Task: estimate the DFT (r2SCAN) result for hexagonal InMnO$_3$ [P6$_3$cm].
Answer: E$_f$ -2.0 eV/atom

Task: estimate the hybrid DFT (HSE06) result for BaWSe4 [Pnma].
Answer: E$_f$ -0.9 eV/atom

Task: estimate the DFT (r2SCAN) result for monoclinic Ir$_{16}$Sr$_5$O$_{32}$ [Cm].
Answer: E$_f$ -1.1 eV/atom

Task: estimate the r2SCAN+rVV10 result for NaHg2InS4 [I-42m].
Answer: E$_f$ -0.6 eV/atom

As measured, FeCr2O4 (chromite, Fd-3m) has a formation enthalpy of -1444.7 kJ/mol (298 K).
Q: What does r2SCAN+U give for FeCr2O4 [I41/amd]?
A: The E$_f$ is -2.2 eV/atom.

Q: What does r2SCAN+rVV10 give for tetragonal BeZnS$_2$ [P4$_1$2$_1$2]?
A: The E$_f$ is -1.0 eV/atom.

Q: What does DFT (r2SCAN) give for hexagonal Ni$_3$AsTe$_2$ [P6$_3$/mmc]?
A: The E$_f$ is -0.2 eV/atom.

Q: What does hybrid DFT (HSE06) give for CaAgAsO4 [Cmcm]?
A: The E$_f$ is -1.7 eV/atom.

Task: estimate the DFT (r2SCAN) result for orthorhombic Eu$_2$Si [Pnma].
Answer: E$_f$ -0.5 eV/atom

Q: What does DFT (r2SCAN) give for monoclinic Ni$_8$WZr$_7$As$_8$ [Pm]?
A: The E$_f$ is -0.8 eV/atom.

Task: estimate the DFT (r2SCAN) result for ScInAl2O6 [P-3m1].
Answer: E$_f$ -3.1 eV/atom

Task: estimate the DFT (r2SCAN) result for AgCu2O4 [C2/m].
Answer: E$_f$ -0.3 eV/atom

Task: estimate the r2SCAN+rVV10 result for Ca4LaAsSe4 [I4/m].
Answer: E$_f$ -2.2 eV/atom

Task: estimate the DFT (r2SCAN) result for hexagonal V$_2$Ge$_2$N [P6$_3$/mmc].
Answer: E$_f$ -0.6 eV/atom

Q: What does DFT (r2SCAN) give for tetragonal MgCu$_8$Ca$_7$N$_8$ [I$\bar{4}$m2]?
A: The E$_f$ is -0.6 eV/atom.

Task: estimate the r2SCAN+rVV10 result for orthorhombic Er2RhSi3 [Fddd].
Answer: E$_f$ -1.0 eV/atom

Q: What does DFT (r2SCAN) give for rhombohedral AlAcF$_6$ [R$\bar{3}$]?
A: The E$_f$ is -4.2 eV/atom.

Q: What does DFT (r2SCAN) give for rhombohedral Ti$_2$BN [R$\bar{3}$m]?
A: The E$_f$ is -1.4 eV/atom.

Q: What does DFT (r2SCAN) give for CoNiSi [Pnma]?
A: The E$_f$ is -0.4 eV/atom.

Q: What does r2SCAN+rVV10 give for IrPdAs4 [P21/c]?
A: The E$_f$ is -0.4 eV/atom.

Q: What does DFT (r2SCAN) give for triclinic Nb$_4$SnRb$_2$B$_8$O$_{24}$ [P1]?
A: The E$_f$ is -2.6 eV/atom.

Experiment gives SnO2 (tetragonal, P42/mnm) a formation enthalpy of -580.7 kJ/mol (298 K).
Task: estimate the DFT (r2SCAN) result for scrutinyite-type SnO$_2$.
Answer: E$_f$ -1.9 eV/atom

Q: What does DFT (r2SCAN) give for rhombohedral Al$_9$NiNb$_4$Zr$_2$Mg$_2$Sc$_2$ [R$\bar{3}$m]?
A: The E$_f$ is -0.4 eV/atom.

Q: What does r2SCAN+rVV10 give for GeH6C2P2O6 [P63]?
A: The E$_f$ is -1.2 eV/atom.